Calculated properties

compound  symmetry  system  method  remark  result
MnAl<sub>2</sub>  P4/mmm  -  DFT-r2SCAN  doubtful  ΔH<sub>f</sub> -0.2 eV per atom
In<sub>2</sub>AlN<sub>2</sub>Sb  P-3m1  -  DFT-r2SCAN  -  ΔH<sub>f</sub> -0.1 eV per atom
Sc<sub>2</sub>Mg<sub>3</sub>Ge  Pm  lattice fixed to that of Sc<sub>2</sub>Pb<sub>3</sub>Ge  HISS  -  near-Fermi-level density of states (DOS, window half-width ≈ 0.2 eV) 0.341 states/eV per atom
Cu3Ag3Sn2In2  Pm  -  DFT-PBEsol  -  V/N 18 Å^3/atom
Y<sub>2</sub>Hf<sub>2</sub>Ir<sub>3</sub>  R-3m  -  SevenNet-0 (machine-learned potential)  doubtful: it relaxed to a cell whose proportions differ from the given one's by over 8%; without LO-TO splitting  highest optical phonon frequency at Γ 166 cm^-1
SrLaCu<sub>2</sub>Ga<sub>12</sub>  I4/mmm  -  GAM  doubtful: it includes the strain energy of another functional's geometry  ΔH<sub>f</sub> -0.2 eV per atom
Cu<sub>5</sub>Cd<sub>2</sub>Al  I4/mmm  -  MACE-MPA-0 (machine-learned potential)  -  K<sub>0</sub> 106 GPa
CaHfNb<sub>2</sub>O<sub>8</sub>  I-4m2  -  AM05  -  calculated direct gap E<sub>g</sub>,dir 3.434 eV
Fr<sub>2</sub>AsOF<sub>5</sub>  I4mm  uniaxially strained by -2.4% along [110]  DFT-PBEsol  doubtful  direction-averaged hole mass m<sub>h</sub> (harmonic mean) 2.385 m_0
Lu<sub>3</sub>Bi<sub>3</sub>Al<sub>2</sub>N  Fmm2  lattice fixed to that of Lu<sub>3</sub>Sc<sub>3</sub>Al<sub>2</sub>N  DFT-PBEsol  -  near-Fermi-level density of states (DOS, window half-width ≈ 0.2 eV) 0.474 states/eV per atom
Sr4BaS5  I4/mmm  -  PET-OMat-S (machine-learned potential)  -  V/N 29 Å^3/atom
Na<sub>2</sub>CdPb  Cmcm  -  DFT-PBEsol  -  near-Fermi-level density of states (DOS, window half-width ≈ 0.2 eV) 0.302 states/eV per atom; Hill shear modulus 10.18 GPa; polycrystalline Young's modulus (Hill) 25.92 GPa; ν (Hill average) 0.274; longitudinal sound speed in the polycrystalline material 2.458 km/s; transverse elastic wave velocity in the polycrystal 1.372 km/s